Crystal & Space group & Case & Functional & Remark & E$_{form}$ [eV/atom] & experimental value \\
\hline
NiSi & Pmmn & - & PW91 & doubtful: it includes the strain energy of another functional's geometry & -0.43 & NiSi (Pnma): formation enthalpy = -20.6 kcal/mol (298 K) \\
Ta2WMo2 & C2/m & - & PBE & - & -0.10 & - \\
layered hexagonal AlN & - & - & PBEsol & - & -1.43 & AlN (P63mc): formation enthalpy = -318 kJ/mol (298.15 K) \\
CsRbCd$_{2}$Br$_{6}$ & Fm$\bar{3}$m & - & PET-OMat-S (machine-learned potential) & - & -1.36 & - \\
TiTaGeSi$_{3}$ & C2 & - & MACE-MPA-0 (machine-learned potential) & - & -0.45 & - \\
r-TiAl$_{2}$ & - & - & PBE & - & -0.43 & - \\
Sn$_{8}$Ge$_{4}$Pb$_{3}$Si & P3m1 & - & LDA & doubtful: it includes the strain energy of another functional's geometry & 0.16 & - \\
PtPd$_{2}$NiSi$_{2}$Ge$_{2}$ & Pm & - & PBEsol & - & -0.54 & - \\
Sr$_{3}$HfTi$_{2}$O$_{9}$ & P$\bar{3}$m1 & - & SevenNet-l3i5 (machine-learned potential) & - & -3.21 & - \\
AlCu & R$\bar{3}$m & - & PET-OMat-S (machine-learned potential) & - & -0.13 & AlCu (η2, C2/m): formation enthalpy = -39.9 kJ/mol \\
orthorhombic PdGe & - & - & PBE & doubtful: it includes the strain energy of another functional's geometry & -0.44 & - \\
BiSbSeTe$_{2}$ & Cm & - & PET-OMAD-S (machine-learned potential) & - & -0.23 & - \\
GeSiN$_{2}$O & Cm & - & LDA & - & -1.42 & - \\
MgZn$_{3}$O$_{4}$ & Cm & - & LAK & doubtful: it includes the strain energy of another functional's geometry & -2.09 & - \\
CsRbScInF$_{6}$ & F$\bar{4}$3m & - & LDA & doubtful: it includes the strain energy of another functional's geometry & -3.22 & - \\
Zr2Ag & I4/mmm & - & r²SCAN & - & -0.11 & - \\
β-GaSe & P6$_{3}$/mmc & two-dimensional (2D) nanosheet, 1L & MS2 & doubtful: it includes the strain energy of another functional's geometry & -0.58 & - \\
Bi1 Ge1 Sb1 Te4 & P2 & - & PET-OMat-S (machine-learned potential) & - & -0.06 & - \\
Cd$_{6}$SSe$_{3}$Te$_{2}$ & P3m1 & - & PBEsol & - & -0.48 & - \\
Ca$_{2}$OsH$_{6}$ & Fm$\bar{3}$m & - & PW91 & - & -0.63 & - \\
Ta$_{2}$Se$_{4}$S & Cm & - & PBE+D3(BJ) & - & -0.64 & - \\
Al$_{2}$SeS & P6$_{3}$mc & - & LDA & - & -0.84 & - \\
Ge$_{3}$Si$_{3}$N$_{8}$ & C2 & - & WC & doubtful: it includes the strain energy of another functional's geometry & -0.62 & - \\
Mo$_{3}$Co$_{2}$Si$_{3}$ & Cmcm & - & RPBE & doubtful: it includes the strain energy of another functional's geometry & -0.34 & - \\